DFT results

| Formula | Symmetry | System | Method | Result |
|---|---|---|---|---|
| Mo2RuNi | - | (100) film, about 8 Å thick ({110} on the underlying tetragonal axes), with Pt for the outermost Ni | DFT (PBEsol) | nearest-neighbor distance averaged over all atoms 2.595 Å; separation of the outermost nuclei along the surface normal 5.728 Å; shortest interatomic distance between a substituted site and the remainder of the film 2.664 Å |
| In8P3Sb5 | P4mm | silicon substitutional on phosphorus (site 1 of 3), substituted fraction x = 1/6 | HSE06 hybrid DFT | DOS near EF (about ±0.4 eV) 0.345 states/eV per atom |